r²SCANh predicts that tetragonal Ga₆CdMg₁₆PbAg₈S₃₂ (P4̄2m) has a magnetic moment per atom of 0.00 μB/atom.

HSE06 gives monoclinic NaSi₂P₃ (C2/c) a calculated direct band gap of 1.51 eV.

r²SCAN predicts that hexagonal Ni₂GeSb (P6̄m2) has a mass density of 8.38 g/cm³, a ΔE vs. competing phases of 37 meV per atom, a cohesive energy (E_coh) of 4.16 eV per atom and a Fermi-level density of states of 0.54 per eV per atom.

r²SCAN+rVV10 predicts that the (100) surface of Cd2TiTe4 (I-4) has a surface energy σ of 0.35 J m-2.

r²SCAN predicts that orthorhombic Ga₂InTi₃ (Pmma) has a bulk modulus K of 114 GPa.

r²SCAN gives hexagonal Mo₄TaC₅ (P6₃/mmc) a magnetic moment per atom of 0.00 μB/atom.

r²SCAN gives monoclinic Sr₂Si₃O₈ (P2₁/c) a G of 36 GPa and an elastic modulus (E) of 93 GPa.

RPBE predicts that the (111) surface of PdCu2Zn (P4/mmm) (slab: large) has an Ead of H using RPBE of -0.24 eV.

r²SCAN predicts that trigonal Ta₂Zr₃C₂N₂ (P3̄m1) has a mass density of 9.84 g/cm³, a ΔE vs. competing phases of 22 meV per atom, a cohesive energy (E_coh) of 7.75 eV per atom and a Fermi-level density of states of 0.35 per eV per atom.

r²SCAN+rVV10 gives trigonal InZrB (P3̄m1) a heat of formation of -0.63 eV per atom.

r²SCAN+rVV10 gives monoclinic NaOH·H₂O (P2₁/c) a magnetic moment per atom of 0.00 μB/atom.

r²SCAN gives tetragonal Pd₄ThCsSi₂P₂ (P4/mmm) a G of 28 GPa and an elastic modulus (E) of 73 GPa.

r²SCAN+rVV10 gives NaCl-type CaTe a mass density of 4.35 g/cm³, a ΔE vs. competing phases of -998 meV per atom and a cohesive energy (E_coh) of 4.29 eV per atom. In experiments on CaTe (Fm-3m), the density is 4.33 g/cm³ (B1) and the cohesive energy is 662 kJ/mol, or 3.43 eV per atom (heats of formation).

r²SCAN gives tetragonal Y₃O₄I (P4/mmm) a heat of formation of -3.42 eV per atom.

r²SCAN predicts that a (110)-oriented surface of orthorhombic HfGd₂SrO₆ (Cmc2₁) has a VBM depth below vacuum of 5.39 eV.

r²SCANh predicts that BaAg7FeV7F48 (C2/m) has an average volume per atom of 13.9 Å^3/atom.

r²SCAN+rVV10 gives the (110) surface of Ba3PtO (Pm-3m) a workfunction of 2.47 eV.

r²SCAN predicts that tetragonal TcAlN₂ (P4̄m2) has a bulk modulus K of 223 GPa.

r²SCAN predicts that orthorhombic Ir₄OsMnRe₂ (Pmma) has a bulk modulus K of 331 GPa.

HSE06 gives rhombohedral Ga₂Se₃O₁₂ (R3̄) an average volume per atom of 13.8 Å^3/atom.

r²SCAN predicts that a (110)-oriented surface of tetragonal TaHfAlN₄ (P4₁22) has a surface energy σ of 1.66 J m-2.

HSE06 gives orthorhombic VCu₂CsS₄ (P222₁) a calculated direct band gap of 2.41 eV and a calculated fundamental gap including spin–orbit effects of 2.02 eV.

r²SCAN gives a (001)-oriented surface of orthorhombic La₃CSb (Pnma) a surface energy σ of 0.78 J m-2.

r²SCAN gives monoclinic NiP₄ (P2₁/c) a mass density of 4.02 g/cm³, a ΔE vs. competing phases of 42 meV per atom, a cohesive energy (E_coh) of 3.86 eV per atom and a Fermi-level density of states of 0.46 per eV per atom.